DFT results

Formula  Symmetry  System  Method  Theoretical smallest direct gap [eV]  experimental value
thortveitite-type In2Ge2O7  C2/m  (110) surface, 10.5 Å film  HSE06@PBE  3.634  bulk In2Ge2O7 (C2/m): band gap = 4.43 eV
AuRbS  Cmcm, No. 63  (100)-oriented surface, t_film = 6.6 Å  PBEsol  1.989  -